Simulation summary

Q: What does LDA give for aluminum on the gallium site (site 5 of 8) in monoclinic Ga8P2As5Sb (Pm, #6) (1 of 16 replaced)?
A: The computed HOMO-LUMO gap is 0.040 eV.

Q: What does HSEsol give for a neutral P vacancy (site 4 of 4) in Ga6P4AsSb (P3m1) (36-atom cell) (remark: doubtful: the moment doesn't fit the electron count, so bands are partly filled on this k-mesh)?
A: The computed HOMO-LUMO gap is 0.000 eV, the net μ_spin per cell is 1.995 μ_B and the largest local magnetic moment (spin contribution) is 0.152 μ_B.

Q: What does r2SCAN give for a neutral As interstitial in Ga3Al2As3Sb2 (Imm2) (30-atom cell)?
A: The computed HOMO-LUMO gap is 0.000 eV.

Q: What does r2SCAN give for platinum on the indium site in chalcopyrite AgInTe2 (1 of 8 replaced)?
A: The computed HOMO-LUMO gap is 0.000 eV.